compound, symmetry, method, remark, calculated E_onset − E_g [eV], photon energy hν at the 10 per micron onset of direct absorption [eV], absorption coefficient at 589 nm from direct transitions [per μm], η_max of an ideal 0.5 μm thick solar cell (direct transitions only) [%]
Cr2CaSe4, #10, r2SCAN shifted to the HSE06 gap, -, 0.69, 1.90, 10, 14.5
PaTm3Tl3S8, #166, r2SCAN+rVV10 shifted to the HSE06 gap, 4f levels left out, 0.12, 4.43, 2.6, 20.0
K5TcO4F2, Amm2, r2SCAN shifted to the HSE06 gap, -, 0.21, 5.97, 0.00, 5.9
CaCe2PN5, I4/mcm, r2SCAN shifted to the HSE06 gap, -, 0.38, 2.02, 15, 19.9
Ni2ZrMgSb2, #122, r2SCAN shifted to the HSE06 gap, -, 0.70, 1.33, 41, 6.2
C6H18HgMnN4Sb2Se5, #2, r2SCAN+rVV10 shifted to the HSE06 gap, -, 0.00, 2.62, 0.00, 19.6
SnCuYSe3, #63, r2SCAN shifted to the HSE06 gap, -, 0.47, 2.63, 0.82, 15.1
VHg3O2F6, #12, r2SCAN+U+rVV10 shifted to the HSE06 gap, -, 0.33, 4.08, 0.00, 4.1
VO2, #1, r2SCAN+U shifted to the HSE06 gap, -, 0.12, 2.24, 3.2, 22.0
SnMgK2Po4, #121, r2SCAN shifted to the HSE06 gap+SOC, -, 0.67, 1.64, 21, 11.8
IrCuLa2O6, #12, r2SCAN shifted to the HSE06 gap, -, 0.01, 2.00, 21, 30.1
YPSe2S2, #2, r2SCAN+rVV10 shifted to the HSE06 gap, -, 0.17, 3.45, 0.00, 10.9
BiInF4, I41/amd, r2SCAN shifted to the HSE06 gap+SOC, -, 0.25, 2.90, 0.00, 11.0
ordered Cs1.5K0.5NpSe3, #12, r2SCAN+rVV10 shifted to the HSE06 gap, -, 0.16, 2.97, 3.3, 22.6
In2K2Rb4O5, #12, r2SCAN shifted to the HSE06 gap, -, 0.04, 2.69, 0.00, 10.3
MoW2Se4S2, #156, r2SCAN shifted to the HSE06 gap+SOC, -, 0.76, 2.17, 7.9, 13.6